DFT results

| compound | space group | theory | result |
|---|---|---|---|
| orthorhombic Ba2ZnSi3 | Fmmm | r²SCAN | average Bader volume of Ba 28.2 Å3; average Bader volume of Zn 20.8 Å3; average Bader volume of Si 25.9 Å3 |
| tetragonal Ta2Fe5AlB2 | P4/mbm | r²SCAN | average Bader volume of Ta 12.4 Å3; average Bader volume of Fe 12.3 Å3; average Bader volume of Al 5.5 Å3; average Bader volume of B 7.9 Å3 |
| tetragonal Ba2AgAu4Si3 | P-4m2 | r²SCAN | average Bader volume of Ba 24.3 Å3; average Bader volume of Ag 19.2 Å3; average Bader volume of Au 24.8 Å3; average Bader volume of Si 17.6 Å3 |
| monoclinic La3Pt4Al2 | C2/m | r²SCAN | average Bader volume of La 22.4 Å3; average Bader volume of Pt 28.6 Å3; average Bader volume of Al 10.2 Å3 |
| monoclinic HgBiSb | P21/m | r2SCAN+rVV10 | average Bader volume of Hg 34.8 Å3; average Bader volume of Bi 34.4 Å3; average Bader volume of Sb 32.1 Å3 |
| La2Ag4Ga3Al | P-4m2 | r²SCAN | average Bader volume of La 23.4 Å3; average Bader volume of Ag 23.6 Å3; average Bader volume of Ga 19.0 Å3; average Bader volume of Al 13.4 Å3 |
| Ba3ScIr2O9 | P-3m1 | r²SCAN | average Bader volume of Ba 20.9 Å3; average Bader volume of Sc 8.2 Å3; average Bader volume of Ir 11.4 Å3; average Bader volume of O 11.8 Å3 |
| hexagonal NbMnIr6 | P-6m2 | r²SCAN | average Bader volume of Nb 10.9 Å3; average Bader volume of Mn 9.2 Å3; average Bader volume of Ir 15.9 Å3 |
| monoclinic C8H10MnN4O6 | P21/c | r2SCAN+rVV10 | average Bader volume of Mn 10.5 Å3; average Bader volume of C 9.0 Å3; average Bader volume of O 16.4 Å3; average Bader volume of N 12.3 Å3; average Bader volume of H 3.3 Å3 |
| orthorhombic Ca3Al2Ge3 | Pnma | r²SCAN | average Bader volume of Ca 14.6 Å3; average Bader volume of Al 11.9 Å3; average Bader volume of Ge 38.2 Å3 |
| Yb2Ni21B6 | Fm-3m | r²SCAN | average Bader volume of Yb 12.7 Å3; average Bader volume of Ni 10.7 Å3; average Bader volume of B 7.3 Å3 |
| monoclinic BiTiSe2 | P2/c | r²SCAN | average Bader volume of Bi 33.4 Å3; average Bader volume of Ti 9.9 Å3; average Bader volume of Se 28.0 Å3 |
| CsInSnBr4 | I4mm | r2SCAN+rVV10 | average Bader volume of Cs 41.1 Å3; average Bader volume of In 37.5 Å3; average Bader volume of Sn 22.3 Å3; average Bader volume of Br 42.1 Å3 |
| monoclinic Li2Nb4O11 | C2/m | r2SCAN+rVV10 | average Bader volume of Li 3.9 Å3; average Bader volume of Nb 9.8 Å3; average Bader volume of O 16.3 Å3 |
| ScRh3B | Pm-3m | r²SCAN | average Bader volume of Sc 10.2 Å3; average Bader volume of Rh 17.4 Å3; average Bader volume of B 6.0 Å3 |
| Cs2HfTe3 | Cmcm | r2SCAN+rVV10 | average Bader volume of Cs 41.8 Å3; average Bader volume of Hf 16.7 Å3; average Bader volume of Te 54.1 Å3 |